DFT results

1. Nb at the Σ11 (113)[1-10] symmetric tilt grain boundary in bcc Mo, substituting for Mo 3.1 Å from the boundary plane, one solute atom per 0.99 nm²: r2SCAN (remark: this method missed its lab check) segregation energy from a substitutional site in bulk Mo (negative if bound) -0.06 eV